a free-standing (111) film of 5 cation layers cut from cubic (Fm-3m) HfO2, at -3% biaxial strain, bare, held to its symmetry by one-shot HSE06 on r²SCAN+rVV10 orbitals and geometries (remark: not checked against measurements; keeps its phase only while its symmetry is held; the k-mesh can miss a band edge) -> mean IE of the two faces 8.25 eV, mean electron affinity of the two faces 2.48 eV, computed energy gap (counting any surface states) 5.77 eV
amorphous phase of In-Ga-Zn-O with 1:3:6 cation stoichiometry, O atom (bonded to 2 In, 1 Ga and 1 Zn; 2.82 Å from the defect) at interstitial H (charge -1; as a hydroxyl; nearest metals Zn at 2.4 Å, Zn at 2.7 Å, In at 2.7 Å, In at 2.7 Å and In at 2.8 Å) by LAK on r²SCAN geometries (remark: such values missed their lab check; a learned potential made the glass; metals trap two of the electrons, and in HSE06 such forms are almost never as stable as charge +1; includes a lasting rearrangement of the glass) -> ¹⁷O C_Q -2.06 MHz
gaseous TiCl3(StBu), name: (tert-butanethiolato)trichlorotitanium by ωB97X-D3(BJ) -> shortest central atom–ligand distance d(Ti–Cl) 2.163 Å, center-to-ligand d_max(Ti–Cl) 2.180 Å, Ti-S internuclear distance 2.212 Å, smallest Cl–Ti–Cl valence angle 110 degrees, ∠(Cl–Ti–Cl)_max 112 degrees, min ∠Cl-Ti-S 103 degrees
gas-phase reaction SiH(CH3)3 → Si(CH3)3 + H by r²SCAN-D4//PBE0-D3(BJ) (remark: not checked against measurements) -> reaction enthalpy at 298 K 375.7 kJ/mol
2H-tungsten diselenide [P63/mmc], silicon at the selenium position by DD-RSH-CAM -> nearest-neighbor Si-W distance (charge state 0) 2.40 Å, Si off-site displacement, q = 0 0.28 Å, nearest-neighbor Si-W distance (charge state -1) 2.46 Å, Si off-site displacement, q = -1 0.07 Å
superlattice built from repeated rutile TiO2/SiO2 (101) bilayers, 2 + 2 cation layers per period, relaxed at zero stress, P21/c, referred to the ideal rutile unit cell axes by DFT-LDA (remark: the same calculation in PBEsol on the r2SCAN+rVV10 structure missed its lab check) -> aa component of the electronic dielectric tensor 5.24, bb component of the electronic dielectric tensor 5.44, high-frequency relative permittivity parallel to the c axis 5.77
solution-phase equilibrium [Cd(H2O)7]²⁺ ⇌ [Cd(OH)(H2O)5]⁺ + H⁺ + H2O (solvent: water) by LC-ωPBE-D3(BJ)/SMD//B3LYP-D4 with no outer waters and a literature proton hydration energy (remark: the same calculation in ωB97M-V/SMD missed its lab check; the method's mean absolute error on like measurements is 4.1 log units) -> acid dissociation constant (pKa) at 25 °C 9.5
amorphous phase of In-Ga-Zn-O with 4:2:3 cation stoichiometry, In atom (bonded to 5 O; 3.98 Å from the defect) at interstitial H (charge +1; as a hydroxyl; nearest metals Ga at 2.3 Å, Zn at 2.4 Å, Ga at 2.8 Å, In at 3.1 Å and Zn at 3.2 Å) by r2SCAN meta-GGA (remark: not checked against measurements; a learned potential made the glass; without the cell's charged background, about 0.2 eV higher per unit of positive charge; with the core hole its sign may differ) -> initial-state In 1s core-level binding energy shift relative to the In average in the defect-free film -0.22 eV, initial-state indium 1s core-electron binding energy minus that of the same atom without the defect -0.04 eV
V_O in Ru(0001)/a-Al2O3/Ru(0001), distance to the outermost electrode plane 7.5 Å, interface 2, in am-Al2O3, coordination 3 Al, sheet density 10.5×10¹³ cm⁻² by HSE06 hybrid DFT (remark: one site in one model; the charge is unsure; run without spin) -> charge state q(EF = EF,electrode) 2 e
gaseous WO3⁻, doublet, anion of: tungsten trioxide by ωB97X-D3(BJ) -> W–O interatomic distance (central atom to ligand) 1.752 Å, oxygen–tungsten–oxygen angle 116 degrees
TS2 of the aqueous Si(OSiH3)2(OH)-OSiH3 + H2O reaction assisted by H3PO4 (Si–O cleavage, cluster model of SiO2), 3 further explicit waters, etchant at 1 mol/L, associative path; at this point: Si-O breaks and 2 H transfers by ωB97M-V/SMD//B3LYP-D4 -> Wiberg bond order (WBO) of the silicon–oxygen bond to the leaving group 0.49, IAO partial charge of the central Si 1.86 e, q_IAO(leaving O) -0.97 e
Br-adsorbed Al(110) (θ = 17.8 Br/nm², initially adsorbate-free surface), reaction HBr(g) → Br(surface) + 1/2 H2(g), lateral cell area of 0.90 nm² by r²SCAN+rVV10 (remark: this method missed its lab check; a rebuilt layer, which a real surface needn't reach) -> mean energy change of the reaction on going from zero to this coverage -1.29 eV
otherwise hydrogen-saturated 2×1 silicon (001) surface, band of the symmetric Ge-H stretch of GeH3 bonded to Si (2 modes per cell) at the reacting site after the step Ge2H6(g) → GeH3* + GeH3* (at the two atoms of one dimer (bare Si and bare Si)), lateral cell size 2.4 nm² by rev-vdW-DF2 (remark: not checked against measurements; the product may have lower forms) -> integrated IR absorption intensity per cell, polarised along the surface normal 58 km/mol
2H-aluminum nitride, carbon at the nitrogen position, charge-state-specific ground-state geometry by HSE06 hybrid DFT (remark: not checked against measurements) -> lowest eigenvalue of the elastic dipole tensor in charge state +1, with the Fermi level at the VBM (positive for lattice expansion) 1.0 eV, intermediate principal value of the elastic dipole tensor (positive = expansive) for charge state +1, Fermi level at the VBM 7.5 eV, maximum eigenvalue of the elastic dipole tensor Pij for q = +1 and EF = E_VBM (positive = expansive) 9.4 eV
dissociative (e,2e) ionization of gas-phase IrO2(OH)2 to OH⁺ and neutral IrO2(OH) by CCSD(T)//ωB97X-D3(BJ) (remark: not checked against measurements; some of this molecule's thresholds have a large triples correction) -> thermodynamic threshold (T = 0 K) 14.38 eV
aqueous Sn(OH)3-OSn(OH)3 + F⁻ reaction (Sn–O cleavage, SnO2 cluster model), 6 additional explicit water molecules, 1 M etchant, pathway in which the metal first binds the incoming group by ωB97M-V/C-PCM//B3LYP-D4 (remark: this method missed its lab check; rough, as its top isn't a saddle; a lower path may exist; the metal has fewer neighbors than in many solids, so may react far more easily than its film; the metal may hold too few waters; ωB97M-V's barriers on metals are below measured ones; forms with a further bridge, which can be much lower, were left out) -> Gibbs free energy of activation ΔG‡ at 25 °C for the greatest climb from the reactants or any previously reached minimum 92.5 kJ/mol, log10 of the Eyring rate constant per bond (s⁻¹) at 25 °C and 1 M etchant -3.4
a-InGaZnO4 cooled at a rate of 3 × 10¹² K/s, O atom (bonded to 2 In and 1 Ga; 2.73 Å from the defect) at an O vacancy holding one H (charge +1; as H on metal; the missing O was bonded to 1 In and 2 Ga; nearest metals Ga at 1.5 Å, Ga at 2.0 Å, In at 2.5 Å, In at 3.2 Å and Ga at 3.6 Å) by LAK on r²SCAN geometries (remark: such values missed their lab check; a learned potential made the glass; includes a lasting rearrangement of the glass) -> ¹⁷O C_Q 4.90 MHz
an O vacancy near the interface of amorphous SiO2 on amorphous InGaZnO4, 5.5 Å into the amorphous SiO2 from interface 1, total charge 0, reaction: Si-Si + H2 → Si-H + H-Si by RPBE + transition-state theory with a kT/h prefactor (remark: one path at one site in one model; may include a change elsewhere in the stack; not checked against measurements) -> lg(kf/s⁻¹), ZPE-corrected, at 125 °C -18.4, lg(kf/s⁻¹), ZPE-corrected, at 400 °C -5.4, zero-point-corrected log10 of the reverse reaction rate in s⁻¹ at 125 °C -13.8, zero-point-corrected log10 of the reverse reaction rate in s⁻¹ at 400 °C -2.6
the reaction AlHCl* → AlH* + Cl* on Mo(110) by r²SCAN+rVV10//rev-vdW-DF2 (remark: the same calculation in rev-vdW-DF2 missed its lab check; further bonds break past the saddle) -> Ea from the adsorbed reactant 0.42 eV
gas-phase reaction CoCp2 + Si(NH2)4 → Co(NHSi(NH2)3)Cp + CpH, second reactant: a molecular model of an amino group; surface modeled: silicon nitride by ωB97X-D3(BJ) (remark: another of the model's groups binds in the highest saddle, which may lie too low) -> activation entropy at 298 K and 1 bar (from separated reactants, quartet path) -151.7 J/(mol K), zero-point contribution to the activation enthalpy (from separated reactants, quartet path) -9.8 kJ/mol
amorphous In2O3, In atom (bonded to 6 O at 2.04 to 2.39 Å), defect-free, quenched sample 1 by HSE06 on r²SCAN geometries (remark: such values missed their lab check, which had only other elements; a learned potential made the glass; the sign means little, as η is near 1) -> quadrupole coupling constant C_Q of ¹¹⁵In 286 MHz
molecular N2 at an interstitial site in a-Ga-Zn-O (Ga:Zn atomic ratio 1:1), site: beside a void, species at charge 0: N2 molecule, metal bonds: none for one N and Zn at 2.29 Å for the other, Fermi level: CBM, reference: N2 gas by DD-PBE0 (remark: a learned potential made the glass; not checked against measurements; without dispersion; one site in one model) -> energy of formation for charge state 0 1.70 eV
interstitial O in amorphous In-Ga-O with an In/Ga atomic ratio of 1/5, mean over sites, Fermi level at the conduction band minimum, against ½O2 by HSE06 (relaxed in HSE06) (remark: a learned potential made the glass; not checked against measurements, and a related check on crystals missed) -> energy of formation for charge state 0 1.05 eV, energy of formation for charge state -1 0.06 eV, energy of formation for charge state -2 -1.71 eV
fluorosilicate glass (SiOF) with 7% F (modelled as Si36F8O68), one NO molecule, at one cell's lowest site, centred 3 Å from the nearest atom of the undisturbed glass, closest contact N to O 3.03 Å, at rest by r²SCAN+rVV10 (remark: the glass is a bond-switching model; the search can miss sites where the gas takes an electron or reacts) -> total Bader charge of the molecule 0.00 e, spin moment on the molecule normalized to the free-molecule value 0.97, molecular bond length 1.164 Å, Δr_max of the host atoms 0.20 Å, glass deformation energy E_def 0.00 eV